Computed values

Crystal & Theory & Remark & Total thermal conductivity (100 K) [W/(m K)] & Total thermal conductivity (150 K) [W/(m K)] & Total thermal conductivity (200 K) [W/(m K)] & Total thermal conductivity (250 K) [W/(m K)] & Total thermal conductivity (400 K) [W/(m K)] & Total thermal conductivity (500 K) [W/(m K)] \\
\hline
Zr$_{0.77}$P$_{0.23}$ metallic glass & r2SCAN & a learned potential made the glass; this method failed its lab check & 1.73 & 2.43 & 3.11 & 3.78 & 5.79 & 7.16 \\